DFT results

1. C on O's site with added H near the interface of amorphous Al2O3 on amorphous InGaZnO4, 1.2 Å into the amorphous InGaZnO4 from interface 1: r2SCAN (remark: one site in one model; includes a wider rearrangement of the stack; an unsure charge correction; its depth differs with its charge; the passivant doesn't stay bonded at the defect; not checked against measurements) binding energy (positive if bound) relative to interstitial H 4.7 Å into the amorphous InGaZnO4, Fermi level at the VBM of amorphous InGaZnO4 -0.81 eV, H binding energy relative to interstitial H 4.7 Å into a-InGaZnO4, positive if bound, E_F at midgap of a-InGaZnO4 -0.81 eV, binding energy relative to interstitial H 4.7 Å into amorphous InGaZnO4, bound positive, Fermi level at the amorphous InGaZnO4 conduction band edge -0.10 eV
2. zircon-type ZrSiO4, vacancy–fluorine defect pair (V_O–F_O), net charge 0, electron spin 1/2, roughly Cs local symmetry: r2SCAN on HSE06 geometries (remark: this charge is never the stable one) sum of F atomic spin populations 0.05 electrons, sum of O atomic spin populations 0.22 electrons, sum of Si atomic spin populations 0.36 electrons, sum of Zr atomic spin populations 0.36 electrons
3. adsorbate-free Ta (110) facet, C atom (bonded to 3 H and C) of intact adsorbed EtSH, surface coverage 0.81 nm⁻²: r2SCAN on r2SCAN+rVV10 geometries (remark: at best metastable, as a reacted form is lower) ground-state Bader charge of C 0.07 e
4. Ir(111) (clean surface), ordered monolayer of the amine C18H39N (R-NH2 → RNH2*, R = octadecyl), grafting density 4.49 molecules/nm², 2 per simulation cell: rev-vdW-DF2 (remark: this kind of calculation missed its lab check) molecular layer thickness, taken as the vertical distance from the uncoated surface's top atom to the layer's top atom, H not counted 20.3 angstrom
5. gas-phase dissociative ionization e⁻ + SiEt(NMe2)2 → SiEt(NMe2) + NMe2⁺ (rearranged) + 2 e⁻: PBE0-D3(BJ)//ωB97X-D3(BJ) (remark: not checked against measurements) reaction threshold energy from thermochemistry at 0 K 8.18 eV
6. HfO2 in Pca21, Al on Hf's site next to Ta on Hf's site, charge -1, spin 1/2, about C1 symmetry, nucleus: O with 1 Ta at 2.11 Å and 3 Hf at 2.12 to 2.26 Å, 2.11 Å from the atom with the most spin: DD-PBE0 on HSE06 geometries (remark: the electron may be partly the host's own) ¹⁷O hyperfine coupling (A_xx + A_yy + A_zz)/3 1.16 MHz, anisotropic part b of the ¹⁷O hyperfine interaction (A∥ = a_iso + 2b) -3.65 MHz, spin-up minus spin-down electron count in the atom's Voronoi cell 0.043 electrons
7. monolayer GaSe-type AlSe on a polar α-In2Se3-type Ga2Se3 monolayer, 1×1 AlSe cells on 1×1 polar-layer cells, polar layer strained, dipole toward the GaSe-type overlayer on its fourfold side: HSE06 on r2SCAN+rVV10 geometries (remark: not checked against measurements) conduction band offset (GaSe-type AlSe's edge minus the polar layer's) -0.455 eV, conduction band edge of GaSe-type AlSe relative to the vacuum below the polar layer -5.098 eV
8. α-cristobalite SiO2(101) surface with 4.9 single silanol groups per nm², surface O atom (bonded to H and Si, and to Zr of the adsorbate; 0.1 Å above the adsorbate-free surface's top heavy atom) beside intact adsorbed Zr(OEt)4, surface coverage 0.61 nm⁻²: r2SCAN ΔSCF on r2SCAN+rVV10 geometries (remark: its lab check passed, but had no case like this) binding energy E_b of the oxygen 1s level with respect to the vacuum level of the surface without adsorbates (calibrated to one measured line) 538.67 eV, ΔBE(O 1s) vs. the substrate peak 0.70 eV, initial-state O 1s chemical shift referenced to the substrate signal 0.63 eV, O 1s core-level shift from the substrate line (final-state part only) 0.07 eV